Formula, Space group, System, experimental value, Functional, Remark, Heat of formation [eV atom⁻¹]
cubic Cr₄N, "P4̄3m, cubic", -, -, PBEsol, -, 0.31
monoclinic Ga₄B₃P₇, "Cm, monoclinic", -, -, MS2, doubtful: it includes the strain energy of another functional's geometry, -0.28
tetragonal CdCoO₂, "P4/mmm, tetragonal", -, -, PBE, not the ground state, -0.61
cubic Pd₃HgC, "Pm3̄m, cubic", -, -, MACE-MPA-0 (machine-learned potential), -, 0.20
SrSc2ZrO6, R32, -, -, PBEsol, -, -3.31
orthorhombic lead(II) titanate, "Amm2, orthorhombic", -, "PbTiO3 (tetragonal, P4mm): formation enthalpy -1145.2 kJ/mol (298 K)", PBE, -, -2.31
orthorhombic Nb₂RhGa, "Pmmm, orthorhombic", -, -, PBE, doubtful: it includes the strain energy of another functional's geometry, -0.36
trigonal Cd₄SSe₂Te, "P3m1, trigonal", -, -, LDA, doubtful: it includes the strain energy of another functional's geometry, -0.50
cubic NbRu₂Ti, "Fm3̄m, cubic", -, -, rSCAN, -, -0.52
hexagonal ordered Ta₀.₈Nb₀.₂P, "P6̄m2, hexagonal", -, -, PBE, doubtful: it includes the strain energy of another functional's geometry, -0.96
orthorhombic ordered Hf₀.₇₅Zr₀.₂₅O₂, "Amm2, orthorhombic", -, -, PBE, -, -3.49
tetragonal BaSrHf₂O₆, "I4̄2m, tetragonal", -, -, PBE, -, -3.38
tetragonal zinc aluminate, "I4/mmm, tetragonal", -, "ZnAl2O4 (Fd-3m): formation enthalpy -2071 kJ/mol, or -3.0668 eV/atom (298 K)", PBEsol, -, -1.50
Ta2V2CN3, P-6m2, -, -, PET-OMAD-S (machine-learned potential), -, -1.00
rhombohedral ordered Sn₀.₁₂₅Si₀.₈₇₅C, "R3m, rhombohedral", -, -, PBE, -, -0.06
defect chalcopyrite mercury gallium sulfide, -, -, -, PET-OMat-S (machine-learned potential), -, -0.55
tetragonal SnZnO₂, "P4/mmm, tetragonal", -, -, MACE-MPA-0 (machine-learned potential), -, -0.94
hexagonal HoMn₉Cd₂, "P6₃/mmc, hexagonal", -, -, PBE, -, 0.19
Ge5Si2C3, R3m, -, -, r²SCAN, doubtful: it includes the strain energy of another functional's geometry, 0.48
orthorhombic NbWMoSi₆, "Fmm2, orthorhombic", -, -, MACE-MPA-0 (machine-learned potential), -, -0.46
tetragonal CaMgCl₄, "P4/mmm, tetragonal", -, -, PBEsol, -, -2.03
wurtzite carborundum, -, started as wurtzite, "SiC (phase not stated): formation enthalpy -66.2 kJ/mol, or -0.343 eV/atom (298 K)", PBE, doubtful: it includes the strain energy of another functional's geometry, -0.27
trigonal Ti₄S₂Se₃Te₃, "P3m1, trigonal", -, -, PBE, doubtful: it includes the strain energy of another functional's geometry, -0.88
tetragonal K₂GeBr₆, "P4/mnc, tetragonal", -, -, PBE+D3(BJ), doubtful: it includes the strain energy of another functional's geometry, -1.35